α-In₂Se₃-type Ga₂Se₂Te QL, atomic order Se-Ga-Se-Ga-Te (bottom first) (relaxed from a polar start, fourfold metal below and sixfold above) was studied in r²SCAN (remark: not checked against measurements; another form is lower than the polar one), where its cell parameter a equals 3.917 Å, its thickness measured from the bottom atomic plane to the top atomic plane equals 6.41 Å, its Δz of the middle anion above the metals' average equals 0.381 Å, its OOP 2D polarization (positive when pointing up) equals -6.64 pC/m and its V(top vacuum) − V(bottom vacuum) equals -0.750 V. a 4-layer stack of MoSi2N4 in AbBcBbA BcCaCcB CaAbAaC BcCaCcB stacking (sites lettered from the bottom, anions in capitals) was studied in r2SCAN+rVV10, where its in-plane lattice parameter a constrained to the monolayer value equals 2.891 Å. a bilayer of GaSe-type Ga2SSe (S-Ga-Ga-Se from the bottom) on ZrS2 sliding from AbC AccA to AbC BaaB stacking (sites lettered from the bottom, anions in capitals, strained to a common lattice) was studied in optB86b-vdW (remark: not checked against measurements), where its cell parameter a equals 3.669 Å, its change in the electrostatic potential rise from the vacuum below to the vacuum above equals -56.6 mV and its switchable vertical polarization in 2D (half the absolute difference in areal dipole density between the two states) equals 0.251 pC/m. a bilayer of α-In2Se3-type In2S3 (fourfold side up) on α-In2Se3-type In2S3 (fourfold side down) sliding from AbBcA BaCcB to AbBcA CbAaC stacking (at -4% biaxial strain, sites lettered from the bottom, anions in capitals) was studied in LDA (remark: not checked against measurements; a layer's own planes slip at some shifts, so it may keep its form only by symmetry), where its lattice constant (fixed at the monolayer value under this strain) equals 3.672 Å, its change in the electrostatic potential rise from the vacuum below to the vacuum above equals -34.3 mV, its switchable vertical polarization in 2D (half the absolute difference in areal dipole density between the two states) equals 0.152 pC/m and its critical shear stress for interlayer sliding equals 320 MPa. a CuInP2S6-type monolayer of AgSbP2S6 (relaxed from a polar start) was studied in PBEsol (remark: not checked against measurements; another form is lower than the polar one), where its cell parameter a equals 6.265 Å, its thickness measured from the bottom atomic plane to the top atomic plane equals 3.38 Å, its OOP 2D polarization (positive when pointing up) equals 0.870 pC/m and its V(top vacuum) − V(bottom vacuum) equals 0.098 V. Within r2SCAN+rVV10, a one-layer AlGaSeTe₂ sheet isostructural with α-In₂Se₃, atomic layers Te-Al-Se-Ga-Te counted from the bottom (relaxed from a polar start, fourfold metal below and sixfold above) (remark: the polar form is unstable; another form is lower than the polar one) is found to have a cell parameter a of 4.034 Å. a bilayer of α-In2Se3-type Al2Se3 (fourfold side down) sliding from AbBcA BcCaB to AbBcA CaAbC stacking (sites lettered from the bottom, anions in capitals) was studied in r2SCAN+rVV10, where its in-plane lattice parameter a constrained to the monolayer value equals 3.748 Å. a parallel bilayer of GaSe-type AlS on PtS2 sliding from AbC AbbA to AbC BccB stacking (sites lettered from the bottom, anions in capitals, strained to a common lattice) was studied in r2SCAN+rVV10 (remark: not checked against measurements), where its cell parameter a equals 3.542 Å, its isotropic in-plane strain imposed on the PtS₂ layer equals 0.41 %, its biaxial strain of the GaSe-type AlS layer equals -0.42 %, its change in the electrostatic potential rise from the vacuum below to the vacuum above equals -107.8 mV, its switchable vertical polarization in 2D (half the absolute difference in areal dipole density between the two states) equals 0.477 pC/m and its interlayer binding energy (in AbC BccB stacking) equals 16.28 meV/Å². a bilayer of SnSSe (S-Sn-Se from the bottom) on GaSe sliding from AbbA BcA to AbbA CaB stacking (sites lettered from the bottom, anions in capitals, strained to a common lattice) was studied in rev-vdW-DF2 (remark: not checked against measurements), where its cell parameter a equals 3.771 Å, its change in the electrostatic potential rise from the vacuum below to the vacuum above equals 103.4 mV and its switchable vertical polarization in 2D (half the absolute difference in areal dipole density between the two states) equals 0.458 pC/m. Within LDA, a 2D In₂O₃ monolayer of the α-In₂Se₃ structure type (relaxed from a polar start, fourfold metal below and sixfold above) (remark: not checked against measurements; another form is lower than the polar one) is found to have a cell parameter a of 3.352 Å, a thickness measured from the bottom atomic plane to the top atomic plane of 4.79 Å, a Δz of the middle anion above the metals' average of 0.344 Å, an OOP 2D polarization (positive when pointing up) of -20.59 pC/m and a V(top vacuum) − V(bottom vacuum) of -2.325 V. a parallel bilayer of H-WTe2 on PtS2 sliding from AbC AbA to AbC BcB stacking (sites lettered from the bottom, anions in capitals, strained to a common lattice) was studied in r2SCAN+rVV10 (remark: not checked against measurements), where its cell parameter a equals 3.534 Å, its isotropic in-plane strain imposed on the PtS₂ layer equals 0.18 %, its biaxial strain of the H-WTe2 layer equals -0.20 %, its change in the electrostatic potential rise from the vacuum below to the vacuum above equals -32.4 mV, its switchable vertical polarization in 2D (half the absolute difference in areal dipole density between the two states) equals 0.143 pC/m and its interlayer binding energy (in AbC BcB stacking) equals 20.99 meV/Å². a bilayer of ZrSSe (Se-Zr-S from the bottom) on ZrSSe (S-Zr-Se from the bottom) sliding from AbC AbC to AbC BcA stacking (sites lettered from the bottom, anions in capitals) was studied in LDA (remark: not checked against measurements), where its in-plane lattice parameter a constrained to the monolayer value equals 3.657 Å, its energy barrier for sliding out of AbC AbC stacking equals 54.32 meV per unit cell, its sliding barrier per unit area out of AbC AbC stacking equals 4.689 meV/Å², its sliding energy barrier from AbC BcA stacking equals 0.99 meV per unit cell and its peak shear stress τ_max, sliding from the AbC AbC stacking equals 802 MPa.